DFT results

Task: estimate the PBE result for hexagonal HfSiC2 (space group P63mc, hexagonal) (remark: without LO-TO splitting).
Answer: highest-frequency Γ mode without LO–TO splitting 799 cm-1

Q: What does PBE+U give for SrV2Bi2O7 (space group R32)?
A: The magnetic moment per atom is 0.00 μB/atom.

Q: What does PBE+U give for BeCo2O4 (space group Fd-3m)?
A: The formation energy is -1.82 eV per atom.

Task: estimate the LDA (VWN) result for rhombohedral NiPd (space group R-3m, rhombohedral).
Answer: density of states within about 0.2 eV of the Fermi energy 1.739 states/eV per atom, average Fermi velocity 2.700 10⁵ m/s, DOS spin polarization near E_F -75.55 % and largest on-site spin moment 0.801 μ_B

Task: estimate the PBE result for trigonal PbCd2SSe2 (space group P-3m1, trigonal) ((0001)-plane biaxial strain: +3.6%).
Answer: lowest zone-center optical phonon frequency (negative if imaginary) -65.93 cm-1

Task: estimate the HSE06@PBE result for MgS (space group P63mc) (+3% biaxial strain in the (0001) plane).
Answer: computed direct gap E_g,dir 4.075 eV

Q: What does LDA (VWN) give for tetragonal Ti2CN (space group P4/mmm, tetragonal) ((001)-plane biaxial strain: +2%)?
A: The DOS at the Fermi level is 0.334 states/eV per atom and the average Fermi velocity is 5.807 10⁵ m/s.

Q: What does PBEsol give for Zn2HfSnO6 (space group R3) (+1% biaxial strain in the (0001) plane) (remark: doubtful)?
A: The strain along the (0001) plane normal is -0.948 %.

Q: What does CHGNet 0.3.0 (machine-learned potential) give for NiAs-type MoN (space group P63/mmc) (-0.75% biaxial strain in the (11-20) plane)?
A: The strain energy is 1.657 meV/atom and the average in-plane stress (tensile positive) is -3.015 GPa.

Task: estimate the LDA result for cubic Ni4SiGeO8 (space group F-43m, cubic) (under biaxial strain of -4.5% in the (001) plane, other dimensions fixed).
Answer: largest on-site spin moment 1.519 μ_B

Task: estimate the PET-OMat-S (machine-learned potential) result for monoclinic Al6N5P (space group Cm, monoclinic).
Answer: Debye temperature from elastic constants 786.8 K

Q: What does PBE+D3(BJ) give for SnSSe (space group C2/m) (-1.5% uniaxial strain along [010])?
A: The distance from Se to its farthest first-shell neighbor is 2.723 Å and the strain averaged over the two transverse directions is 0.478 %.

Task: estimate the PBEsol result for spinel cobalt rhodite ((001)-plane biaxial strain: +2%).
Answer: volume per atom 10.9 Å³ per atom

Q: What does r2SCAN give for Ti2NbTa2C5 (space group R3m) (-1.5% biaxial strain in the (0001) plane)?
A: The density of states within about 0.2 eV of the Fermi energy is 0.276 states/eV per atom.

Task: estimate the rev-vdW-DF2 result for BN (space group P-6m2) (+1.6% biaxial strain in the (0001) plane).
Answer: strain along the (0001) plane normal 0.045 %

Task: estimate the PW91 result for TiIn3O6 (space group R3) (remark: doubtful: it includes the strain energy of another functional's geometry).
Answer: formation energy -1.87 eV per atom